Crystal & Symmetry & Functional & Distance to the next valence band [eV] \\
\hline
BaH$_{2}$Cl$_{4}$ & Fddd & r²SCAN+rVV10 & 0.03 \\